At the r2SCAN level, Ta2Mo3VC3 (P3m1) (on the lattice of Ta2Nb3VC3) shows a mean density of states in a window of roughly ±0.2 eV centred on E_F of 0.468 states/eV per atom.
According to HSE06, Sc₃Sb₂Te (P3̄m1, No. 164) has a mean density of states in a window of roughly ±0.2 eV centred on E_F of 0.315 states/eV per atom.
According to rSCAN, TaSe2 (R-3m) (-0.75% uniaxial strain along [11-20]) has a mean density of states in a window of roughly ±0.2 eV centred on E_F of 0.521 states/eV per atom and a mean magnitude of the group velocity on the Fermi surface of 5.139 10⁵ m/s.
At the HSE06 level, PtAg₃ (C2/m, No. 12) shows a mean density of states in a window of roughly ±0.2 eV centred on E_F of 0.274 states/eV per atom and a mean magnitude of the group velocity on the Fermi surface of 10.45 10⁵ m/s.